Calculated properties

Task: estimate the r²SCAN result for SrMg8Ag4 (#139).
Answer: Re εr at 633 nm wavelength -16 and imaginary part of the dielectric constant at a wavelength of 633 nm 8.3

Q: What does r²SCAN give for Mg5Ag6Zn (#71)?
A: The Re εr at 633 nm wavelength is -6.4 and the imaginary part of the dielectric constant at a wavelength of 633 nm is 15.

Q: What does r²SCAN give for Sc6MgPd5 (Immm)?
A: The Re εr at 633 nm wavelength is -4.0 and the imaginary part of the dielectric constant at a wavelength of 633 nm is 7.5.

Task: estimate the r²SCAN result for LaAuSi2 (#63).
Answer: Re εr at 633 nm wavelength 1.9 and imaginary part of the dielectric constant at a wavelength of 633 nm 20

Task: estimate the r2SCAN+rVV10 result for La4As2TeSe (P2/m).
Answer: Re εr at 633 nm wavelength 6.3 and imaginary part of the dielectric constant at a wavelength of 633 nm 1.4

Task: estimate the r²SCAN result for LaRu2C2 (#70).
Answer: Re εr at 633 nm wavelength 12 and imaginary part of the dielectric constant at a wavelength of 633 nm 21

Task: estimate the r²SCAN result for Mg2Au2Ga3 (#12).
Answer: Re εr at 633 nm wavelength -12 and imaginary part of the dielectric constant at a wavelength of 633 nm 26

Q: What does r²SCAN give for BaRhZnGa (#160)?
A: The Re εr at 633 nm wavelength is -3.3 and the imaginary part of the dielectric constant at a wavelength of 633 nm is 11.

Q: What does r²SCAN give for Zr6C2NS3 (#12)?
A: The Re εr at 633 nm wavelength is 3.4 and the imaginary part of the dielectric constant at a wavelength of 633 nm is 8.7.

Q: What does r²SCAN give for Ca3ZnIn3Ge2 (#189)?
A: The Re εr at 633 nm wavelength is 0.32 and the imaginary part of the dielectric constant at a wavelength of 633 nm is 34.

Task: estimate the r²SCAN result for Y3GeSe2 (#164).
Answer: Re εr at 633 nm wavelength 5.4 and imaginary part of the dielectric constant at a wavelength of 633 nm 8.7

Q: What does r²SCAN give for SrNbO3 (#62)?
A: The Re εr at 633 nm wavelength is -1.4 and the imaginary part of the dielectric constant at a wavelength of 633 nm is 0.39.

Q: What does r²SCAN give for ScB4 (#127)?
A: The Re εr at 633 nm wavelength is 4.7 and the imaginary part of the dielectric constant at a wavelength of 633 nm is 10.

Task: estimate the r²SCAN result for YRhPt2Ge2 (#164).
Answer: Re εr at 633 nm wavelength -4.8 and imaginary part of the dielectric constant at a wavelength of 633 nm 14

Task: estimate the r²SCAN result for PtSn2 (#14).
Answer: Re εr at 633 nm wavelength 2.4 and imaginary part of the dielectric constant at a wavelength of 633 nm 16

Q: What does r²SCAN give for SrCaAg3 (#63)?
A: The Re εr at 633 nm wavelength is -10 and the imaginary part of the dielectric constant at a wavelength of 633 nm is 10.

Q: What does r²SCAN give for Y5Rh2Ir (#55)?
A: The Re εr at 633 nm wavelength is 1.1 and the imaginary part of the dielectric constant at a wavelength of 633 nm is 15.

Q: What does r²SCAN give for V2ZnAl (#123)?
A: The Re εr at 633 nm wavelength is 11 and the imaginary part of the dielectric constant at a wavelength of 633 nm is 27.

Task: estimate the r²SCAN result for LaCuPF (#129).
Answer: Re εr at 633 nm wavelength 14 and imaginary part of the dielectric constant at a wavelength of 633 nm 9.5

Task: estimate the r²SCAN result for FeZn7 (Fm-3m).
Answer: Re εr at 633 nm wavelength -9.0 and imaginary part of the dielectric constant at a wavelength of 633 nm 25

Q: What does r²SCAN give for Sc4Pt2Au (#166)?
A: The Re εr at 633 nm wavelength is -5.6 and the imaginary part of the dielectric constant at a wavelength of 633 nm is 10.

Q: What does r²SCAN give for La2Pd2Pt5Sb (P4/mbm)?
A: The Re εr at 633 nm wavelength is 1.8 and the imaginary part of the dielectric constant at a wavelength of 633 nm is 27.

Q: What does r²SCAN give for NbPd9Zn2 (#123)?
A: The Re εr at 633 nm wavelength is -5.7 and the imaginary part of the dielectric constant at a wavelength of 633 nm is 38.

Q: What does r²SCAN give for HfNbSn (#139)?
A: The Re εr at 633 nm wavelength is 2.5 and the imaginary part of the dielectric constant at a wavelength of 633 nm is 24.

Q: What does r²SCAN give for SrLa2Ag6 (#191)?
A: The Re εr at 633 nm wavelength is -8.0 and the imaginary part of the dielectric constant at a wavelength of 633 nm is 10.

Task: estimate the r²SCAN result for Sc4CoPt3 (#139).
Answer: Re εr at 633 nm wavelength -5.8 and imaginary part of the dielectric constant at a wavelength of 633 nm 13

Task: estimate the r²SCAN result for Ca2Ag4Ga3Sn (#115).
Answer: Re εr at 633 nm wavelength -14 and imaginary part of the dielectric constant at a wavelength of 633 nm 12

Task: estimate the r²SCAN result for In8Ga (#139).
Answer: Re εr at 633 nm wavelength -43 and imaginary part of the dielectric constant at a wavelength of 633 nm 17

Q: What does r²SCAN give for Lu2RuRh (#225)?
A: The Re εr at 633 nm wavelength is -5.2 and the imaginary part of the dielectric constant at a wavelength of 633 nm is 9.5.

Q: What does r²SCAN give for Ba2RhSn2 (#12)?
A: The Re εr at 633 nm wavelength is 1.2 and the imaginary part of the dielectric constant at a wavelength of 633 nm is 12.

Task: estimate the r²SCAN result for La2Pd4CuAl3 (P-4m2).
Answer: Re εr at 633 nm wavelength -7.4 and imaginary part of the dielectric constant at a wavelength of 633 nm 12

Q: What does r²SCAN give for CaCu4As2 (R-3m)?
A: The Re εr at 633 nm wavelength is 9.7 and the imaginary part of the dielectric constant at a wavelength of 633 nm is 22.